Simulation summary

pristine Ru(0001) against a methylated amorphous SiO2 model of SiOCH bearing 2.8 Si-CH3 and 1.4 OH groups per nm², initial uptake of dicarbonyl(cyclopentadienyl)cobalt after the inhibitor acetylacetone (enol) (100 Pa; a layer with a one-molecule gap in each cell wherever it stays), precursor gas at 10 Pa by transition-state theory on r2SCAN+rVV10 (no better than guessing on published processes) (remark: this method missed its lab check on sticking probabilities; first steps on ideal surfaces, not a film's selectivity; one patch of a glass that a learned potential made; the slab may have a lower form; this approach missed its lab check on selectivity; uptake on Ru(0001) is rough) => base-10 logarithm of the uptake rate on Ru(0001) relative to SiOCH at 150 °C 19.4, base-10 logarithm of the uptake rate on Ru(0001) relative to SiOCH at 250 °C 15.9, base-10 logarithm of the uptake rate on Ru(0001) relative to SiOCH at 350 °C 13.9